Simulation summary

Compound  Symmetry  Case  Theory  Remark  Result
bare m-HfO2(001) surface  -  F atom (bonded to Xe) of intact adsorbed XeF2, adsorbate coverage of 0.95 per nm²  r2SCAN on r2SCAN+rVV10 geometries  the surface is metastable, as it has a lower form; at best metastable, as a reacted form is lower; less sure, as electrons probably drifted into a level that the hole pulls down  Bader charge of F (with the core hole, counting its charge) 0.04 e; adsorbate's gain of Bader electrons with the core hole (which overstates the charge transfer) 0.51
hexagonal molybdenum monocarbide  P-6m2  Cd impurity, rich limits from the elemental reference phases or the onset of spontaneous vacancy formation, neglecting secondary compound phases  PBEsol on r2SCAN geometries  the same calculation in r2SCAN missed its lab check  equilibrium activation energy of diffusion by Mo vacancies, from its most stable site (Mo-rich) 9.13 eV; equilibrium activation energy of diffusion by Mo vacancies, from its most stable site (C-rich) 8.67 eV
gaseous CoMe2  -  name: dimethylcobalt  binary-encounter-Bethe (BEB) theory on G0W0 levels//ωB97X-D3(BJ)  not checked against measurements  total electron-impact ionization cross section at 70 eV 10.1 Å²; total electron-impact ionization cross section at 100 eV 10.1 Å²; total electron-impact ionization cross section at 200 eV 8.56 Å²; total electron-impact ionization cross section at 500 eV 5.41 Å²; total electron-impact ionization cross section at 1000 eV 3.40 Å²
amorphous InGaO_x (In/Ga = 2/1)  -  O atom (of a hydroxyl; neighbours Ga at 1.91 Å (which has 5 O), In at 2.32 Å (6 O); H at 0.973 Å; 0.97 Å from the defect) at interstitial H (charge +1; as a hydroxyl; nearest metals Ga at 2.4 Å, In at 2.7 Å, Ga at 2.8 Å, Ga at 3.0 Å and In at 3.2 Å), spectrum broadened by 1 eV, photon energies calibrated using the experimental ZnO peak  r2SCAN with a full core hole  not checked against measurements; a learned potential made the glass  peak cross-section of the O K-edge absorption (1st of 2 peaks) 1.76 Mb; peak cross-section of the O K-edge absorption (2nd of 2 peaks) 0.83 Mb
amorphous In-Zn oxide (In:Zn = 2:1)  -  O atom (bonded to 2 In and 2 Zn; 3.54 Å from the defect) (the lower in coupling of 2 such) at an O vacancy holding two H (charge +2; as one H on metal and a hydroxyl; the missing O was bonded to 4 In; nearest metals In at 2.1 Å, In at 2.3 Å, In at 2.3 Å, In at 2.7 Å and Zn at 3.7 Å)  LAK on r2SCAN geometries  such values missed their lab check; a learned potential made the glass  quadrupole coupling C_Q of ¹⁷O -1.96 MHz
a-InGaZnO4 functionalized with OH at 6.9 groups/nm²  -  Ru atom (in a molecule with no bond to the surface; bonded to 10 C) of intact adsorbed RuCp2, adsorbate coverage of 0.86 per nm²  HSE06 ΔSCF on r2SCAN+rVV10 geometries  its lab check passed, but had no case like this; one small patch, and a learned potential made the glass; the surface is metastable, as it has a lower form; its calibration, in a metal, may not carry over; less sure for a transition metal in a compound  core-level Ru 3d5/2 binding energy (from the vacuum level of the adsorbate-free surface, calibrated to one measured line) 285.39 eV
exchange reaction In(C2H5)Cl2(g) + Zn(C2H5)2(g) → In(C2H5)2Cl(g) + Zn(C2H5)Cl(g)  -  -  ωB97X-D3(BJ)  -  In-C distance (new bond in the first product) 2.14 Å; In-C Mayer bond order (new bond in the first product) 1.01; Hirshfeld charge on the In in the first product 0.60 e; Zn-Cl distance (new bond in the second product) 2.11 Å; Zn-Cl Mayer bond order (new bond in the second product) 1.02; Hirshfeld charge on the Zn in the second product 0.50 e
outward diffusion of N at the Ru(10-10) surface  -  the most weakly bound atom of an adsorbed layer of 4.3 N atoms/nm² (3 per cell), with the others left on the surface, from its most stable site up to 2.15 Å deep to that on the surface  BEEF-vdW + harmonic transition-state theory on rescaled rev-vdW-DF2 geometries and vibrations  not checked against measurements  log10 of the rate constant in s⁻¹ (200 °C) 12.7; log10 of the rate constant in s⁻¹ (300 °C) 12.8; log10 of the rate constant in s⁻¹ (400 °C) 12.8
one Xe atom on free-standing monolayer h-BN with a 16-atom hole (four rings, fused as in pyrene) whose 10 rim atoms each carry one H  -  upper-side physisorption minimum, relaxed defect with inequivalent faces (one labelled upper)  HSE06-D3(BJ) on r2SCAN+rVV10 geometries  -  calculated gap between the filled and empty levels at Γ (in a periodic sheet of 122 atoms) 5.78 eV
diffusion of the interstitial C along the coincidence interface of C54 TiSi2(001) with Ru(0001)  -  matched at 1:3 surface cells, rotated by 29.9°, Ru strained by 2% and 1.4%, with a the shortest axis and c the longest  RPBE  the same calculation in r2SCAN missed its lab check; an idealized interface  migration barrier (along [110]) 1.07 eV; migration barrier (in the plane, perpendicular to [110]) 1.29 eV; migration barrier in the easiest direction minus the bulk's 0.23 eV; migration barrier in the easiest direction minus the bulk's, plus the segregation energy -0.43 eV
decomposition of adsorbed Al(CH3)2Cl to adsorbed Al(CH3)Cl and CH3 over Al/Ir-terminated IrAl(110) with 15.6 preadsorbed iridium atoms per square nanometer  -  lateral cell area: 1.02 nm²  r2SCAN+rVV10//rev-vdW-DF2  the same calculation in rev-vdW-DF2 missed its lab check on clean surfaces' barriers; a bond is so stretched that an adsorbate may be little more than its pieces; an adsorbed state may be short-lived; it may split as it lands; further bonds break past the saddle  activation barrier from the adsorbed reactant 0.41 eV
hydroxylated wurtzite ZnO(10-10) with 3.0 on-top OH, 3.0 μ-OH and 3.0 H2O per square nanometre  -  surface Zn atom (bonded to 3 O, and to Cl of the adsorbate; 1.6 Å below the adsorbate-free surface's top heavy atom) beside reacted SiMe3Cl (split into C3H10OSi (with OH from the slab, with no bond to the surface) and Cl (on Zn)), adsorbate coverage of 0.75 per nm²  r2SCAN+rVV10  other products may be lower  shortest bond length Zn-O 1.95 Å; longest bond length Zn-O 2.01 Å; bond length Zn-Cl (to the adsorbate) 2.24 Å
cleavage of the Si–Ge bond by aqueous OH⁻ in the SiF3-Ge(SiH3)3 cluster model of SiGe  -  associative pathway, 3 additional explicit waters, etchant concentration 1 mol/L  ωB97M-V/SMD//B3LYP-D4  this method missed its lab check; rough, as its top isn't a saddle; ωB97M-V's barriers for Ge and SiGe are far above those from measured etch rates  Gibbs energy barrier at 25 °C (largest rise from the reactants or any minimum reached first) 33.6 kJ/mol; log10 of the Eyring rate per bond in s⁻¹ (25 °C, 1 mol/L of etchant) 6.9; log10 of the second-order Eyring rate constant per bond in L mol⁻¹ s⁻¹ (25 °C, dilute limit) 6.9
an extra Ge atom in amorphous TiO2  -  charge +2, Fermi level at mid-gap, mean over cells' lowest sites  HSE06 on r2SCAN geometries  not checked against measurements; a learned potential made the glass  solution energy (against a free Ge atom) -5.38 eV
wurtzite gallium(III) nitride  P63mc  B incorporated on the Ga sublattice (B_Ga), charge +1, C3v symmetry, local vibrational mode: the 4th highest of 6, mostly of atoms other than the defect's B, 2-fold degenerate, in a phonon gap  r²SCAN  -  share of the mode's kinetic energy (on an N 1.53 Å from the defect's B, the higher in share of 2 such) 0.28; share of the mode's kinetic energy (on an N 1.53 Å from the defect's B, the lower in share of 2 such) 0.28; share of the mode's kinetic energy (on an N 1.54 Å from the defect's B) 0.28
diffusion of carbon along the Σ3 (111)[1-10] symmetrical tilt grain boundary in body-centered cubic molybdenum  -  -  RPBE  the same calculation in r2SCAN missed its lab check  energy of the substitutional C above the most stable state of C there 1.18 eV; energy of the interstitial C above the most stable state of C there 0.00 eV
aqueous conversion of [Ce(C2H3O2)2(OH)(H2O)3] (distorted dodecahedral, doublet, ligand bound by 4 carboxyl O) to [Ce(C2H3O2)2(OH)(H2O)3] (pentagonal bipyramidal, doublet, ligand bound by 3 carboxyl O)  -  ligand, in any protonation state: acetate  r2SCAN-D4/SMD//B3LYP-D4 with no outer waters  not checked against measurements; Ce's f orbital was held fixed, which can move it by several kJ/mol  standard Gibbs energy change at 25 °C 5.3 kJ/mol
amorphous InGaO_x (In/Ga = 1/2)  -  Ga atom (bonded to 5 O; 3.56 Å from the defect) at interstitial H (charge +1; as a hydroxyl; nearest metals Ga at 2.5 Å, In at 2.6 Å, Ga at 2.7 Å, Ga at 2.8 Å and In at 3.2 Å)  r²SCAN  not checked against measurements; a learned potential made the glass; without the cell's charged background, about 0.2 eV higher per unit of positive charge; with the core hole its sign may differ  initial-state Ga 1s binding-energy shift (relative to its element's mean in the defect-free film) -0.04 eV; initial-state Ga 1s binding-energy shift (relative to the same atom without the defect) 0.09 eV
extra O atom at an interstitial site near the amorphous HfO2/amorphous In2O3 interface  -  z = 6.9 Å into a-In2O3 (z = 0 at interface 1), nearest bonded atoms 2 O at q = +2 and 4 In at q = -2  HISS  one site in one model; a metastable level in HSE06; its depth differs with its charge; the same calculation in HSE06 missed its lab check  transition level above valence band of amorphous In2O3 (+2/+1) 1.94 eV; transition level above valence band of amorphous In2O3 (+1/0) 1.57 eV; transition level above valence band of amorphous In2O3 (-1/-2) 1.60 eV
rutile titania  P42/mnm  Tc incorporated on the Ti sublattice (Tc_Ti), M_tot = 2 μ_B at q = +1, M_tot = 3 μ_B at q = 0  DD-r2SCAN  depends on the cell's size; the host also self-traps holes; such values missed their lab check  emission width at 0 K (hole capture at charge 0) 0.42 eV
O dangling bond (backed by one Si) near the interface of SiO2 on the polar faces of 4H-SiC  -  3.3 Å into the amorphous SiO2 from interface 1, the Si face, (0001), of 4H-SiC against SiO2, total charge +1, reaction: among the atoms of O-H + H on an anion, a step that breaks Si-C, O-H and O-H and forms C-H and O-H  r2SCAN + harmonic transition-state theory  one path at one site in one model; a more direct path may be much lower; an end point may not be fully relaxed; more than one step, with one saddle converged; the path dips below its end; only H's modes are counted; no tunnelling; the same calculation in HSE06 missed its lab check  kinetic isotope effect on the reverse rate, hydrogen over deuterium (at 125 °C) 4.3; kinetic isotope effect on the reverse rate, hydrogen over deuterium (at 400 °C) 2.5
Σ3 (111) symmetric tilt grain boundary about the [1-10] axis in CsCl-type NiAl, with Ag substituting for Al  -  7.04 solute atoms/nm²  PBEsol + Landauer transport  the same calculation in r2SCAN missed its lab check on pure metals' clean boundaries; may not be converged  specific resistance added to the clean boundary's 0.136 fΩ m²; specific resistance 0.815 fΩ m²; mean electron reflection probability 46.9 %; Landauer conductance per area 0.5757 ×10¹⁵ S/m²
4H-SiC  P63mc  P on C's site next to vanadium (V, which isn't a vacancy) on Si's site, 4H polytype, charge +1, spin 1/2, on the quasi-cubic site of C and the quasi-cubic site of Si, about Cs symmetry, nucleus: Si with 3 C at 1.86 to 1.87 Å and 1 P at 2.17 Å, 3.76 Å from the atom with the most spin, mean of 2 alike  DD-PBE0 on HSE06 geometries  -  net spin on the atom (in its Voronoi cell) 0.006 electrons
sublimation 1/2 Bi2(Et)4(s) → BiC4H10(g)  -  molecular crystal, space group P21/c, Z = 2 in the primitive cell  PBE0-D4//rev-vdW-DF2  the same calculation in rev-vdW-DF2 missed its lab check on differences between like compounds  static sublimation energy (no vibrations) 135.5 kJ/mol; sublimation enthalpy at 298 K 130.8 kJ/mol
cyclo-CH(SiI3)CHCHCHCH/CoSi2(110) (Co/Si termination)  -  -  r2SCAN+rVV10//rev-vdW-DF2  the same calculation in rev-vdW-DF2 missed its lab check on binding energies  harmonic free energy of adsorption at 10 Pa (200 °C) -0.37 eV; harmonic free energy of adsorption at 10 Pa (300 °C) -0.03 eV; harmonic free energy of adsorption at 10 Pa (400 °C) 0.30 eV
α-cristobalite SiO2(101) surface with 4.9 single silanol groups per nm²  -  band of the Si-O stretch of OH bonded to Hf and Si (one mode per cell) at the reacting site after the step O-HfCl3* + H2O2 → O-HfCl2(OOH)* + HCl (earlier: HfCl4 binds at O-H and loses Cl as HCl), A_cell = 1.6 nm²  HSE06-D3(BJ)  the product may have lower forms  mean length of the stretching bonds 1.676 Å
baddeleyite (zirconium dioxide)  -  In incorporated on the Zr sublattice (In_Zr), charge 0, spin 1/2, about C1 symmetry, nucleus: In with 6 O at 2.10 to 2.36 Å, part of the defect, 2.5 Å from the atom with the most spin  HSE  a lower, rearranged state exists  quadrupole coupling eQVzz/h of ¹¹⁵In 162 MHz; field-gradient asymmetry η 0.23; net spin on the atom (in its Voronoi cell) 0.001 electrons; net s spin on the atom (in its PAW sphere) -0.005 electrons; net p spin on the atom (in its PAW sphere) -0.003 electrons; net d spin on the atom (in its PAW sphere) 0.006 electrons
amorphous GaZnO_x (Ga/Zn = 1/1)  -  O atom (bonded to 2 Ga and 1 Zn at 1.83 to 1.95 Å) (the lower in coupling of 2 such), quenched structure 3, no defects  LAK on r2SCAN geometries  such values missed their lab check; a learned potential made the glass  quadrupole coupling C_Q of ¹⁷O 3.69 MHz
β-Ga2O3  C2/m  Li on Ga's site next to interstitial H, on the Ga site with 4 O neighbours at a mean 1.84 Å, net spin 1 μB at charge +2 and 2 μB at charge +1  DD-r2SCAN  the same atoms are lower as another defect  mass-weighted displacement ΔQ between the charge states (+2/+1) 4.29 amu^½ Å; largest displacement of an atom between the charge states (+2/+1) 0.63 Å
Pd2Al3  P-3m1  free-standing 1.03 nm thick (0001) film, 10 atomic layers, both faces Al-terminated and cut 1.02 Å above the next Pd layer, 300 K, current along [1-100]  RPBE on rescaled r2SCAN geometries  not checked against measurements  ballistic conductance per width (Fermi level shifted by -0.2 eV) 8.33 G₀/nm; ballistic conductance per width (Fermi level shifted by -0.1 eV) 7.14 G₀/nm; ballistic conductance per width (Fermi level shifted by +0.1 eV) 7.04 G₀/nm; ballistic conductance per width (Fermi level shifted by +0.2 eV) 7.05 G₀/nm
O vacancy near the Al2O3/As-terminated In0.5Ga0.5As(001) interface  -  a-Al2O3, 1.8 Å from interface 1 = upper As-terminated In0.5Ga0.5As(001) surface in contact with Al2O3, 4×Al coordination  HISS  one site in one model; one charge is only metastable; the carrier is trapped on other atoms nearby; the same calculation in HSE06 missed its lab check  transition level above valence band of In0.5Ga0.5As (+1/0) -0.17 eV
SiO2 on Si0.75Ge0.25(110) pseudomorphic to Si  -  Si dangling bond (backed by three Si, a centre of the Pb family) with B in place of the Si near the interface, Si0.75Ge0.25 side of interface 2, d = 0.8 Å  HSE  one site in one model  net spin moment (charge state -1) 1 μB; length of the B atom's shortest bond, to Si (charge state -1) 1.990 Å; intrinsic atomic orbital (IAO) charge of the B atom (charge state -1) -0.82 e; largest Hirshfeld spin of one atom, on B (charge state -1) 0.41 μB